Calculated properties

r²SCAN gives PbAlAg2La (I4mm) (I4mm ordered phase, 100% dissimilar pairs) a density of states within about 0.4 eV of the Fermi level of 0.382 states/eV per atom.
WC gives AuBiAs (P213) a density of states within about 0.4 eV of the Fermi level of 0.443 states/eV per atom.
vdW-DF-cx gives PtTiMo2Se8 (P2/m) (at 2 GPa) a density of states within about 0.4 eV of the Fermi level of 0.649 states/eV per atom.
PBEsol predicts that PtFeBaP2 (F222) (uniaxially strained by -4.5% along [110]) has a density of states within about 0.4 eV of the Fermi level of 0.646 states/eV per atom, a largest spin moment on one atom of 0.000 μB, an energy relative to the unstrained cell of 6.320 meV/atom and a uniaxial stress, positive in tension of -4.675 GPa.
PBEsol predicts that YSc3Pd8Cu4 (Immm) (-0.75% uniaxial strain along [001]) has a density of states within about 0.4 eV of the Fermi level of 0.330 states/eV per atom, an energy relative to the unstrained cell of 0.486 meV/atom and a uniaxial stress, positive in tension of -1.181 GPa.
optB86b-vdW gives AlCo3Mn5Nb3 (P3m1) a density of states within about 0.4 eV of the Fermi level of 1.235 states/eV per atom.
TPSS gives GaRu2V (P42/mmc) (remark: doubtful) a density of states within about 0.4 eV of the Fermi level of 0.453 states/eV per atom.
rev-vdW-DF2 gives Zr3TiSe8 (R-3m) (at 1 GPa) (remark: doubtful) a density of states within about 0.4 eV of the Fermi level of 0.206 states/eV per atom.
r²SCAN predicts that V4O9 (Pnma) (+1% uniaxial strain along [010]) (remark: doubtful: the average over energy may be far from the value at the Fermi level itself, and can even change the other way) has a density of states within about 0.4 eV of the Fermi level of 0.178 states/eV per atom.
vdW-DF3-opt2 gives FeWP2 (P63/mmc) (remark: doubtful: the average over energy may be far from the value at the Fermi level itself, and can even change the other way) a density of states within about 0.4 eV of the Fermi level of 0.708 states/eV per atom.
r2SCAN+SOC gives NiCr5Nb6 (Immm) a density of states within about 0.4 eV of the Fermi level of 0.905 states/eV per atom.
PBEsol gives Cu3AlTi (R3m) (R3m ordered phase, 57% dissimilar pairs) a density of states within about 0.4 eV of the Fermi level of 0.697 states/eV per atom, a spin polarisation near the Fermi level of 7.95 % and a largest spin moment on one atom of 0.157 μB.
r²SCAN gives Al2Cu2PtIrHf2 (Fmm2) a density of states within about 0.4 eV of the Fermi level of 0.415 states/eV per atom and an energy relative to the P-4m2 order of 89.87 meV/atom.
r2SCAN+rVV10 predicts that PdPt3Se8 (R-3m) has a density of states within about 0.4 eV of the Fermi level of 0.136 states/eV per atom.
r²SCAN predicts that Hf2SiNi4Ge4 (Immm) has a density of states within about 0.4 eV of the Fermi level of 0.428 states/eV per atom.
HSEsol predicts that Bi2MnSr3O9 (P-3m1) has a density of states within about 0.4 eV of the Fermi level of 0.068 states/eV per atom, a spin polarisation near the Fermi level of 10.93 % and a largest spin moment on one atom of 3.026 μB.